Calculations on Si4C3Ge (space group #215) with PBEsol (remark: metallic, and in good metals electrons carry most of the heat; the lattice part leaves out scattering by electrons, so may be too high) yield a lowest optical phonon at the zone centre (negative if imaginary) of 196.2 cm⁻¹, a mean lattice thermal conductivity at 300 K of 67.31 W/(m K) and a mean lattice thermal conductivity at 300 K with a single isotope of each element of 78.60 W/(m K).
Calculations on SnGeTe2 (space group #6) with rVV10 yield a computed band gap of 0.0 eV.